Simulation summary

PBEsol predicts that ordered LiTe₀.₅S₁.₅ (Cc, No. 9) has a hole conductivity effective mass (directional harmonic mean) of 0.604 m_0.
BEEF-vdW predicts that FeCoAl₂ (Fm3̄m, No. 225) (at 5 GPa) has a volume per atom of 11 Å³ per atom.